Ag2Cu2Al (space group P3m1), neutral Al antisite on the Cu site (site 2 of 4), 40-atom cell, from the pure elements; hybrid DFT (HSE06) (remark: doubtful: it includes the strain energy of another functional's geometry); defect formation energy -0.19 eV